Calculated properties

silver metavanadate (AgVO₃) (Fd3̄m, cubic), on the lattice of AgSbO3 by PET-MAD-S 1.6+D3(BJ) (machine-learned potential) => Hill-averaged shear modulus G_H 19.37 GPa, E_VRH 54.36 GPa, second-order elastic constant C11 114.4 GPa, second-order elastic constant C12 83.68 GPa, second-order elastic constant C44 22.60 GPa, Hill-averaged Poisson ratio 0.404
cubic SrTiO3 (Pm-3m), -1% uniaxial strain along [001] by LAK => calculated lowest direct bandgap 2.810 eV [experimental value: unstrained SrTiO3 (cubic perovskite, Pm-3m): smallest direct gap = 3.75 eV]
Lu-Pd-In compound LuPdIn (P6̄2m, hexagonal) by DFT-r2SCAN => mean atomic volume 20.8 Å³/atom
zirconium hafnium nitride (ZrHf₄N₅) (I4/m, tetragonal) by DFT-PBE => calculated E_gap 0.00 eV
HfCoNi2Si4 (Pm) by DFT-PBEsol => mean atomic volume 12.8 Å³/atom
Ge₅SiN₈ (F4̄3m, cubic), -2% biaxial strain in the (001) plane by HSE06@PBE => calculated E_gap 3.03 eV
Ca₄SbNbS₈ (C2/m, monoclinic) by DFT-PBEsol (remark: doubtful: it includes the strain energy of another functional's geometry) => E_form -1.30 eV/atom
ScB₃N₄ (Imm2, orthorhombic), at 3 GPa by rev-vdW-DF2 => average electron effective mass 0.57 m_0